DFT results

At the PET-OMat-S (machine-learned potential) level, Pd$_{2}$LaMg$_{2}$ (space group I4/mmm, #139) shows an elastic constant C44 of 12.33 GPa, a Poisson's ratio (Hill average) of 0.394, a longitudinal speed of sound in a polycrystal of 3.805 km/s, a transverse speed of sound in a polycrystal of 1.590 km/s and an elastic Debye temperature of 191.6 K.
At the PET-OMAD-S (machine-learned potential) level, Hg2SSe (space group I-42d) shows an elastic constant C44 of 22.11 GPa, a Poisson's ratio (Hill average) of 0.380, a longitudinal speed of sound in a polycrystal of 3.035 km/s, a transverse speed of sound in a polycrystal of 1.336 km/s and an elastic Debye temperature of 149.6 K.
According to PET-OMAD-S (machine-learned potential), Mg3ZnSn2O8 (space group R-3m) has an elastic constant C44 of 73.06 GPa, a Poisson's ratio (Hill average) of 0.281, a longitudinal speed of sound in a polycrystal of 7.026 km/s, a transverse speed of sound in a polycrystal of 3.880 km/s and an elastic Debye temperature of 572.7 K.
At the PET-OMat-S (machine-learned potential) level, Al$_{3}$Cu$_{2}$IrY$_{3}$ (space group P-62m, #189) shows an elastic constant C44 of 44.19 GPa, a Poisson's ratio (Hill average) of 0.338, a longitudinal speed of sound in a polycrystal of 4.479 km/s, a transverse speed of sound in a polycrystal of 2.216 km/s and an elastic Debye temperature of 275.5 K.
According to SevenNet-l3i5 (machine-learned potential), YCaSe$_{2}$ (space group R-3m, #166) has an elastic constant C44 of 38.50 GPa, a Poisson's ratio (Hill average) of 0.305, a longitudinal speed of sound in a polycrystal of 4.326 km/s, a transverse speed of sound in a polycrystal of 2.291 km/s and an elastic Debye temperature of 260.4 K.
According to PET-OMAD-S (machine-learned potential), Zn$_{5}$MgTe$_{6}$ (space group P3m1, #156) has an elastic constant C44 of 17.13 GPa, a Poisson's ratio (Hill average) of 0.306, a longitudinal speed of sound in a polycrystal of 3.684 km/s, a transverse speed of sound in a polycrystal of 1.947 km/s and an elastic Debye temperature of 211.3 K.
At the DFT-LDA level, Ga$_{4}$PAsSb$_{2}$ (space group P-4m2, #115) shows an elastic constant C44 of 47.13 GPa, a Poisson's ratio (Hill average) of 0.255, a Vickers hardness (empirical estimate) of 5.752 GPa, a longitudinal speed of sound in a polycrystal of 4.638 km/s, a transverse speed of sound in a polycrystal of 2.660 km/s and an elastic Debye temperature of 304.0 K.
According to MACE-MPA-0 (machine-learned potential), Al$_{2}$Ga$_{3}$TlP$_{6}$ (space group P3m1, #156) has an elastic constant C44 of 29.62 GPa, a Poisson's ratio (Hill average) of 0.305, a longitudinal speed of sound in a polycrystal of 5.563 km/s, a transverse speed of sound in a polycrystal of 2.947 km/s and an elastic Debye temperature of 350.3 K.
According to SevenNet-0 (machine-learned potential), Al$_{2}$Rh$_{3}$Ba (space group P6/mmm, #191) has an elastic constant C44 of 48.40 GPa, a Poisson's ratio (Hill average) of 0.345, a longitudinal speed of sound in a polycrystal of 4.607 km/s, a transverse speed of sound in a polycrystal of 2.244 km/s and an elastic Debye temperature of 283.8 K.
At the PET-OMAD-S (machine-learned potential) level, barium thioaluminate (BaAl$_{2}$S$_{4}$) (space group I422, #97) shows an elastic constant C44 of 19.23 GPa, a Poisson's ratio (Hill average) of 0.255, a longitudinal speed of sound in a polycrystal of 4.409 km/s, a transverse speed of sound in a polycrystal of 2.528 km/s and an elastic Debye temperature of 286.5 K.
According to DFT (PBEsol), Ga$_{4}$In$_{2}$P$_{3}$Sb$_{3}$ (space group P3m1, #156) has an elastic constant C44 of 28.46 GPa, a Poisson's ratio (Hill average) of 0.270, a Vickers hardness (empirical estimate) of 4.874 GPa, a longitudinal speed of sound in a polycrystal of 4.462 km/s, a transverse speed of sound in a polycrystal of 2.504 km/s and an elastic Debye temperature of 280.1 K.
According to DFT (PBEsol), Co$_{4}$AgTa (space group F-43m, #216) has an elastic constant C44 of 108.0 GPa, a largest spin moment on one atom of 0.828 μB, a Poisson's ratio (Hill average) of 0.303, a longitudinal speed of sound in a polycrystal of 5.470 km/s, a transverse speed of sound in a polycrystal of 2.907 km/s and an elastic Debye temperature of 420.8 K.
At the SOGGA level, In$_{2}$CuSbSe$_{2}$ (space group I-4m2, #119) shows an elastic constant C44 of 25.49 GPa, a Poisson's ratio (Hill average) of 0.347, a longitudinal speed of sound in a polycrystal of 3.720 km/s, a transverse speed of sound in a polycrystal of 1.799 km/s and an elastic Debye temperature of 200.5 K.
At the MACE-MPA-0 (machine-learned potential) level, HgZn3STe3 (space group P3m1) shows an elastic constant C44 of 15.32 GPa, a Poisson's ratio (Hill average) of 0.332, a longitudinal speed of sound in a polycrystal of 3.365 km/s, a transverse speed of sound in a polycrystal of 1.686 km/s and an elastic Debye temperature of 182.9 K.
According to MACE-MPA-0+D3(BJ) (machine-learned potential), BeCd$_{4}$Te$_{5}$ (space group R3m, #160) has an elastic constant C44 of 9.19 GPa, a Poisson's ratio (Hill average) of 0.376, a longitudinal speed of sound in a polycrystal of 3.246 km/s, a transverse speed of sound in a polycrystal of 1.446 km/s and an elastic Debye temperature of 152.6 K.
According to DFT (PBEsol), PdRuHf$_{2}$ (space group Fm-3m, #225) has an elastic constant C44 of 67.68 GPa, a Poisson's ratio (Hill average) of 0.403, a longitudinal speed of sound in a polycrystal of 4.193 km/s, a transverse speed of sound in a polycrystal of 1.691 km/s and an elastic Debye temperature of 221.6 K.
At the PET-OMAD-S (machine-learned potential) level, ZnGaIrCa (space group R3m, #160) shows an elastic constant C44 of 17.05 GPa, a Poisson's ratio (Hill average) of 0.344, a longitudinal speed of sound in a polycrystal of 3.529 km/s, a transverse speed of sound in a polycrystal of 1.719 km/s and an elastic Debye temperature of 210.7 K.
According to DFT-LDA, Hg$_{2}$ZnSeTe$_{2}$ (space group P3m1, #156) has an elastic constant C44 of 15.54 GPa, a Poisson's ratio (Hill average) of 0.349, a longitudinal speed of sound in a polycrystal of 3.174 km/s, a transverse speed of sound in a polycrystal of 1.528 km/s and an elastic Debye temperature of 165.0 K.
According to MACE-MPA-0 (machine-learned potential), Al$_{7}$AuLa$_{2}$ (space group P-4m2, #115) has an elastic constant C44 of 29.38 GPa, a Poisson's ratio (Hill average) of 0.319, a longitudinal speed of sound in a polycrystal of 4.914 km/s, a transverse speed of sound in a polycrystal of 2.534 km/s and an elastic Debye temperature of 307.1 K.
According to DFT (PBEsol), Ca3PdAl3Ge2 (space group P-62m) has an elastic constant C44 of 67.64 GPa, a Poisson's ratio (Hill average) of 0.217, a longitudinal speed of sound in a polycrystal of 5.736 km/s, a transverse speed of sound in a polycrystal of 3.448 km/s and an elastic Debye temperature of 418.6 K.
At the Stillinger-Weber (force field) level, Hg$_{4}$ZnSe$_{5}$ (space group I-4m2, #119) shows an elastic constant C44 of 22.69 GPa, a Poisson's ratio (Hill average) of 0.336, a longitudinal speed of sound in a polycrystal of 3.222 km/s, a transverse speed of sound in a polycrystal of 1.600 km/s and an elastic Debye temperature of 178.2 K.
At the r2SCAN meta-GGA level, Al$_{3}$Fe$_{2}$Mn (space group P4/mmm, #123) (remark: doubtful: it relaxed to a cell whose proportions differ from the given one's by over 8%) shows an elastic constant C44 of 43.36 GPa and a largest spin moment on one atom of 3.388 μB.
According to MACE-MPA-0 (machine-learned potential), In5P2As3 (space group I-4m2) has an elastic constant C44 of 33.51 GPa, a Poisson's ratio (Hill average) of 0.324, a Vickers hardness (empirical estimate) of 3.567 GPa, a longitudinal speed of sound in a polycrystal of 4.245 km/s, a transverse speed of sound in a polycrystal of 2.167 km/s and an elastic Debye temperature of 236.9 K.
At the PET-OMat-S (machine-learned potential) level, ZnBaGe (space group P-6m2, #187) shows an elastic constant C44 of 21.30 GPa, a Poisson's ratio (Hill average) of 0.237, a longitudinal speed of sound in a polycrystal of 3.632 km/s, a transverse speed of sound in a polycrystal of 2.132 km/s and an elastic Debye temperature of 230.8 K.